First-principles data

| formula | symmetry | case | functional | remark | top optical phonon [cm-1] |
|---|---|---|---|---|---|
| ordered Mg0.25Zn0.75O | Pmm2 | - | PET-OMat-S (machine-learned potential) | without LO-TO splitting | 532 |
| ordered Ga0.5Al0.5P | R3m | +4.5% (0001) biaxial strain, out-of-plane dimension fixed | GGA-PBEsol | without LO-TO splitting | 400 |